DFT results

When an O atom (bonded to 4 Zn at 1.96 to 2.00 Å) in InGaZnO4 with an amorphous structure (defect-free, quenched sample 8) is calculated with DFT-r2SCAN (remark: such values missed their lab check; a learned potential made the glass), the oxygen-17 quadrupolar coupling C_Q is 1.60 MHz and the quadrupolar asymmetry is 0.72.